We ran HSE06 on BiMnPtO6 [P42nm] and found that its theoretical E<sub>g</sub> is 0.45 eV.

We ran r2SCAN on orthorhombic Co<sub>3</sub>Hf<sub>2</sub>Zr [Cmmm] and found that its magnetic polarization J is 0.35 T and its spin polarization at the Fermi level is 60 %.